Simulation summary

| Compound | Symmetry | System | Method | Remark | Result |
|---|---|---|---|---|---|
| gas-phase ion-pair formation e⁻ + Cu(OEt) → Cu⁻ + OEt⁺ (rearranged) + e⁻ | - | - | CCSD(T)//ωB97X-D3(BJ) | not checked against measurements | thermochemical threshold energy at 0 K 7.81 eV |
| Ga-doped 3C-SiC (F-43m, 7.6×10²⁰ cm⁻³, 1.56% of Si sites substituted) | - | periodic array of neutral dopants, at the undoped r2SCAN lattice | r2SCAN | not checked against measurements | change from spin-orbit coupling in the Fermi level's depth in the band (undoped host with as many holes in rigid bands) 0.005 eV |
| amorphous InGaZnO₄ with a low mass density of 4.75 g cm⁻³ | - | O atom (bonded to 2 In and 1 Ga; 3.07 Å from the defect) at an O vacancy (charge +2; the missing O was bonded to 3 In and 1 Ga; nearest metals In at 2.4 Å, In at 2.6 Å, Ga at 2.7 Å, In at 3.0 Å and Zn at 3.6 Å) | r2SCAN | such values missed their lab check; a learned potential made the glass; the structure isn't a minimum in HSE06; includes a lasting rearrangement of the glass | quadrupole coupling C_Q of ¹⁷O 2.78 MHz; field-gradient asymmetry η 0.39 |
| process HF + Si(OH)₃(AsH₂) → SiF(OH)₃ + AsH₃ in the aqueous phase | - | undissociated molecules at 1 mol/L in pure water, no explicit solvent | r2SCAN-D4/SMD//B3LYP-D4 | checked against only a few measurements; the continuum hydrates HF too weakly | Gibbs energy of reaction at 25 °C -126.1 kJ/mol |
| a-Ta₂O₅ (4.7 OH/nm²) | - | bis(ethylcyclopentadienyl)ruthenium adsorbed on a full inhibitor layer of ethanol (bound by EtOH + OH* → C2H5O* + H2O; 4.7 per nm²), 1.27 nm² cell, gas at 10 Pa | transition-state theory on optB88-vdW//r2SCAN+rVV10 | not checked against measurements; one patch of a glass that a learned potential made; the slab has a lower form; with estimated vibrations | log10 of the equilibrium fractional coverage by the intact molecule, ignoring reactions (250 °C) -7.0 |
| H₂(ads) + Br(ads) → HBr(ads) + H(ads) on Al-terminated Al₃Ta(110) | - | - | harmonic transition-state theory on r2SCAN+rVV10//rev-vdW-DF2 | the same calculation in rev-vdW-DF2 missed its lab check on barriers | log10 of the forward rate constant in s⁻¹ (200 °C, per site at unit coverages) -6.1; log10 of the forward rate constant in s⁻¹ (300 °C, per site at unit coverages) -3.3; log10 of the forward rate constant in s⁻¹ (400 °C, per site at unit coverages) -1.3; log10 of the backward rate constant in s⁻¹ (300 °C, per site at unit coverages) 12.4 |
| SiHMe3 adsorbed on Si(100)-(2×1), with one OH and one H on each dimer, and every OH on the same side of the row | - | coverage 0.85 per nm², intact | r2SCAN+rVV10 | - | shortest nonbonded distance from adsorbate C to surface H 2.57 Å |
| a free-standing (110) film of 8 cation layers cut from monoclinic (P21/c) HfO2 | - | 2×1 cell, bare | r2SCAN+rVV10 | not checked against measurements | effective coordination number in cation layer 1 (counted from the surface, mean of both faces) 5.3; effective coordination number in cation layer 2 (counted from the surface, mean of both faces) 6.5; effective coordination number in cation layer 3 (counted from the surface, mean of both faces) 6.7; effective coordination number in cation layer 4 (counted from the surface, mean of both faces) 6.7 |
| gaseous B(OEt)3 | - | name: triethoxyborane (TEB) | ωB97M-V//ωB97X-D3(BJ) | - | change in the cation's energy on relaxing from the neutral's geometry -0.38 eV |
| Sb_W in free-standing monolayer 2H-WS₂ | - | - | r2SCAN+rVV10 | such values missed their lab check | transition level above valence band (-1/-2) 2.52 eV; transition level below conduction band (-1/-2) -0.55 eV; transition level relative to the vacuum level (-1/-2) -3.43 eV |
| orthorhombic antimony(III) selenide | - | Si_Sb, on the 4c site with 5 Se neighbours at a mean 2.84 Å | r2SCAN+rVV10 with HSE06 band edges | a lower state may be missing; this method missed its lab check | transition level above valence band (+1/-1) 0.98 eV; transition level below conduction band (+1/-1) 0.43 eV |
| aqueous cleavage of the Sb-O bond of Sb(OH)2-OSb(OH)2 (a cluster model of the native oxide of a III-V compound of Sb) by HCl | - | 3 further explicit waters, etchant at 1 mol/L, its parts already together, associative path | ωB97M-V/SMD//B3LYP-D4 | this method missed its lab check; the change with temperature is unreliable | Gibbs energy barrier at 80 °C (largest rise from the reactants or any minimum reached first, even off the path) 29.1 kJ/mol; log10 of the Eyring rate per bond in s⁻¹ (80 °C, 1 mol/L of preassociated etchant) 8.6 |
| low-cristobalite SiO₂(101) with 4.9 single silanol groups per square nanometre | - | reaction O-Zr(NMe2)3* + NH3 → O-Zr(NH2)(NMe2)2* + HNMe2 (co-reactant's ligand exchange; following O-H* + Zr(NMe2)4 → O-Zr(NMe2)3* + HNMe2; the grafted Zr is bonded to one O and one OH of the surface), 1.63 nm² cell | r2SCAN+rVV10 | other bonds change too | zero-point correction to the reaction energy (from the separated reactants to the separated products) 0.14 eV |
| wurtzite-type AlN with yttrium substituted on 16.7% of the cation sites | - | (0001) film at +3% biaxial strain, one quasi-random Al40Y8N48 cell | r2SCAN+rVV10 | - | density 3.606 g/cm³; effective polar phonon frequency (perpendicular to c) 558 cm-1; effective polar phonon frequency (along c) 491 cm-1 |
| beta-trisilicon tetranitride | P6₃/m | P_N, 6h N site, charge +1, 1 unpaired electron, no free-carrier scattering, 1e20 defects/cm³ | r2SCAN + T-matrix and Boltzmann transport | this method missed its lab check on dopants that give free carriers; leaves out scattering by the defect's spin or reorientation; this method makes the pure crystal's conductivity far too high | mean phonon-defect scattering rate from the mass change alone (2 THz) 0.051 ns⁻¹; mean phonon-defect scattering rate from the mass change alone (3 THz) 0.46 ns⁻¹; mean phonon-defect scattering rate from the mass change alone (4 THz) 1.2 ns⁻¹; mean phonon-defect scattering rate from the mass change alone (6 THz) 26 ns⁻¹; mean phonon-defect scattering rate from the mass change alone (8 THz) 36 ns⁻¹; mean phonon-defect scattering rate from the mass change alone (12 THz) 28 ns⁻¹ |
| amorphous indium gallium zinc oxide with an atomic ratio of In:Ga:Zn = 1:1:2 | - | O atom (bonded to 2 Ga and 1 Zn; 3.65 Å from the defect) at interstitial H (charge -1; as a hydroxyl; nearest metals Zn at 2.3 Å, Zn at 2.3 Å, Ga at 2.5 Å, Ga at 2.8 Å and In at 3.0 Å) | r2SCAN | such values missed their lab check; a learned potential made the glass; metals trap two of the electrons, and in HSE06 such forms are almost never as stable as charge +1; the sign means little, as η is near 1 | quadrupole coupling C_Q of ¹⁷O 5.28 MHz; field-gradient asymmetry η 0.90 |
| SiF₃I(ads) → SiF₂I(ads) + F(ads) on Si-terminated NiSi₂(111) | - | - | r2SCAN+rVV10//rev-vdW-DF2 | the same calculation in rev-vdW-DF2 missed its lab check; the path may rise further; only an estimate, as no saddle converged | activation barrier from the adsorbed reactant 0.53 eV; energy of the transition state relative to the gas-phase reactant 0.17 eV |
| O_i at the t-WSi₂(110)/3C-SiC(111) CSL interface (Si-terminated SiC) | - | one solute atom per 0.71 nm², matched at 4:9 surface cells, rotated by 0.2°, SiC strained by -1.7% and -2.5% | PBEsol | not checked against measurements; an idealized interface, with no sites tried inside the SiC | segregation energy from an interstitial site in bulk WSi2 (negative if bound) (most stable site) -4.22 eV |
| Mo/Mo(110), single adatom at a close-packed step with alternating Mo and Ti edge atoms | - | - | transition-state theory on r2SCAN+rVV10 with PBEsol's prefactor | this method missed its lab check on barriers; the adatom is metastable, as it's lower once it enters or rearranges the surface; the program warned about an electronic state; the slab's magnetism may be an artefact; the added element's arrangement is assumed | rate per path of hopping on the terrace (25 °C) 2.2 s⁻¹; rate per path of hopping on the terrace (100 °C) 570 s⁻¹; rate per path of hopping on the terrace (250 °C) 310000 s⁻¹; rate per path of hopping on the terrace (400 °C) 1e+07 s⁻¹ |
| amorphous indium gallium zinc oxide with an atomic ratio of In:Ga:Zn = 2:1:1 | - | O atom (bonded to 1 In and 2 Ga; 1.68 Å from the defect) at an O vacancy holding two H (charge +2; as one H on metal and a hydroxyl; the missing O was bonded to 1 In, 1 Ga and 2 Zn; nearest metals In at 1.8 Å, Zn at 2.0 Å, Zn at 2.2 Å, Ga at 2.4 Å and Zn at 3.6 Å) | r2SCAN | not checked against measurements; a learned potential made the glass; without the cell's charged background, about 0.2 eV higher per unit of positive charge; with the core hole its sign may differ | initial-state O 1s binding-energy shift (relative to its element's mean in the defect-free film) -0.03 eV; initial-state O 1s binding-energy shift (relative to the same atom without the defect) 0.42 eV |
| solid Ga2(C11H19N2)(OMe)(Me)4 (C11H19N2 has SMILES CC(C)(C)c1cc(C(C)(C)C)[n-]n1) | - | molecular crystal, space group P21/c, 4 formula units per primitive cell | rev-vdW-DF2 | - | density 1.426 g/cm³; lattice constant along the unique axis 9.054 Å |
| B3 aluminium antimonide | - | As_Al | G0W0 from r2SCAN + r2SCAN+rVV10 relaxation energies | spin-orbit coupling matters here, and is left out; a charge may not be stable; not converged with the cell's size; not checked against measurements | transition level above valence band (+2/+1) 0.29 eV |
| bare TiN(100) | - | bis(ethylcyclopentadienyl)ruthenium adsorbed on a full inhibitor layer of butanethiol (bound by BuSH → C4H9S* + ½ H2; 5.6 per nm²), 1.78 nm² cell, gas at 10 Pa | transition-state theory on optB88-vdW//r2SCAN+rVV10 | not checked against measurements; its electronic state is in doubt; the reference layer relaxed to a lower form; with estimated vibrations | log10 of the equilibrium fractional coverage by the intact molecule, ignoring reactions (250 °C) -9.2 |
| zinc-blende InAs | F-43m | C on As's site, charge -1, no free-carrier scattering, 1e20 defects/cm³ | HSE06 (partly with r2SCAN force constants) + T-matrix and Boltzmann transport | the same calculation in r2SCAN missed its lab check on dopants that give free carriers; the defect's scattering is probably a little low | reduction of the lattice thermal conductivity at 300 K 25 %; added thermal resistivity at 300 K 12 m K/kW |